Compound & Space group & System & Theory & Remark & Result \\
\hline
amorphous Si$_3$N$_4$ surface with 4.3 NH$_2$ nm⁻² and 4.3 NH nm⁻² & - & reaction N-H* + Ru(EtCp)2 → N-Ru(EtCp)* + EtCpH (Ru(EtCp)2 = bis(ethylcyclopentadienyl)ruthenium) at a full inhibitor layer of acetic acid (bound by AcOH + NH2* → C2H3O2* + NH3; 4.3 per nm²), 1.16 nm² supercell, gas pressure 10 Pa & transition-state theory on HSE06-D3(BJ)//r2SCAN+rVV10 & not checked against measurements; a spectator ligand has slipped on or left its metal; its edge-sharing tetrahedra may be unusually reactive; one patch of a glass that a learned potential made; the slab has a lower form; with estimated vibrations & k$_B$ T² d ln k/dT for the reaction from the adsorbed state at 250 °C 3.21 eV; log10 of the rate constant from the adsorbed state in s⁻¹ at 250 °C -18.0; log10 of the reverse rate constant in s⁻¹ at 250 °C 5.9; log10 of the reaction probability at 250 °C -29.6 \\
Ru(CH$_2$CHCHCH$_2$)(CO)$_3$* → Ru(CO)$_3$* + CH$_2$CHCHCH$_2$* on Ru(0001) & - & - & harmonic transition-state theory on optB88-vdW//rev-vdW-DF2 & the same calculation in rev-vdW-DF2 missed its lab check on barriers & log10(k$_1$/s⁻¹), forward step, T = 200 °C 10.3; log10(k$_1$/s⁻¹), forward step, T = 300 °C 10.8; log10(k$_1$/s⁻¹), forward step, T = 400 °C 11.2; 300 °C reverse rate constant per site at unit coverages, log10(k/s⁻¹) 9.8; common logarithm of the reaction probability per molecule striking the surface from the gas at 300 °C 0.0 \\
dissociation of adsorbed CH$_3$OH into CH$_3$O* and H* on Si-terminated TaSi$_2$(10$\bar{1}$2) & - & - & optB88-vdW//rev-vdW-DF2 & not checked against measurements & ΔE$_r$ (each adsorbed species calculated separately) -1.15 eV \\
amorphous SiBCN network in which 8% of the atoms are hydrogen (simulation cell Si$_{28}$B$_{24}$N$_{54}$C$_8$H$_{10}$) & - & reaction B-N + HF → B-F + H-N of one molecule with one B-N bond, at one 1.44 Å bond picked for a low transition state, with the attacked B bonded to 3 N, and the leaving N to 1 H, 1 B and 1 Si at angles of 116° and 118° to the bond & r2SCAN+rVV10 & the glass is a bond-switching model; this glass's gap and easiest reactions may be those of defects & ZPVE contribution to the reactant-complex energy (w.r.t. the infinitely separated molecule and glass) 0.06 eV \\
isolated Rh adatom at an Cu-alloyed A-type step edge on Rh(111) (Cu in alternate edge sites) & - & - & RPBE & the same calculation in r2SCAN+rVV10 missed its lab check on barriers; the added element's arrangement is assumed & hop barrier on the terrace at the top of the step 0.168 eV; E$_d$ for hopping along the lower side of the step edge 0.757 eV; descent saddle-point energy for the hop mechanism, relative to the upper-edge adsorption site 0.851 eV; ΔE$_{ES}$ for the hopping mechanism, E$_{TS}$(descent) − E$_{TS}$(terrace) 0.716 eV; exchange barrier for interlayer transport down the step, measured from the upper-edge site 0.376 eV; Ehrlich–Schwoebel barrier for exchange (step-descent saddle energy minus terrace saddle energy) 0.241 eV \\
missing oxygen atom in a low-density amorphous InGaZnO$_4$ network of 4.75 g/cm³ & - & mean over 6 sites with 1 In + 1 Ga + 1 Zn around the O site, Fermi level at the conduction band minimum, against ½O2 & HSE06 & a learned potential made the glass; not checked against measurements & defect formation energy, q = +2 4.08 eV \\
interstitial H near the interface of amorphous SiO2 on amorphous InGaZnO4 & - & 0.3 Å into the amorphous SiO2 from interface 2, bonded to 1 O at charge +1, bonded to 1 In + 1 Zn at charge -1 & HSE06 & one site in one model; shallow levels aren't counted; its depth differs with its charge & stable charge state q for any E$_F$ in the a-InGaZnO$_4$ gap 1 e \\
Al2Ti & Cmmm & interstitial O, with the a axis shorter than b & PBEsol + defect scattering theory & not checked against measurements & orientationally averaged specific residual resistivity (dilute limit) 18.5 μΩ cm per at.% \\
wurtzite AlN & P6$_3$mc & point defect Si$_{\mathrm{N}}$, charge +2, spin 3/2, about C3v symmetry, nucleus: N with 4 Al at 1.86 to 1.91 Å, 2.94 Å from the atom with the most spin, mean of 3 alike & HSE06 & - & isotropic part of the nitrogen-14 hyperfine tensor 5.83 MHz; dipolar hyperfine coupling T of ¹⁴N (A∥ = A$_{iso}$ + 2T) 1.84 MHz; ¹⁴N quadrupole coupling constant e²qQ/h -0.29 MHz; EFG asymmetry parameter η 0.32; N↑ − N↓ in the atom's Voronoi cell 0.104 electrons; s-projected spin magnetization within the atom's PAW sphere 0.007 electrons \\
dissociative electron ionisation of an isolated InH$_3$(CO) molecule into InH$_2$(CO)⁺, atomic hydrogen and 2 outgoing electrons & - & - & r2SCAN-D4//ωB97X-D3(BJ) & not checked against measurements & thermodynamic energy threshold E$_{thr}$ at 0 K 9.39 eV \\
methylated amorphous SiO2 (a model of SiOCH), with 2.8 Si-CH3 and 1.4 OH per nm² & - & reaction O-H* + WCl5 → O-WCl4* + HCl, 1.45 nm² cell, gas at 10 Pa & transition-state theory on rev-vdW-DF2//r2SCAN+rVV10 & this method missed its lab check on sticking probabilities; one patch of a glass that a learned potential made; the slab may have a lower form & log10 of net reaction events per site per second at 150 °C, disregarding competing reactions 1.3; log10 of net reaction events per site per second at 250 °C, disregarding competing reactions 0.8; log10 of net reaction events per site per second at 350 °C, disregarding competing reactions 0.5; log10 of net reaction events per site per second at 450 °C, disregarding competing reactions 0.2 \\
Ir(CH$_2$CHCH$_2$)(CO)* → Ir(CO)* + CH$_2$CHCH$_2$* on Ir(111) & - & - & harmonic transition-state theory on RPBE//rev-vdW-DF2 & - & log10(k$_1$/s⁻¹), forward step, T = 200 °C 3.0; log10(k$_1$/s⁻¹), forward step, T = 300 °C 4.6; log10(k$_1$/s⁻¹), forward step, T = 400 °C 5.8; 300 °C reverse rate constant per site at unit coverages, log10(k/s⁻¹) 8.3 \\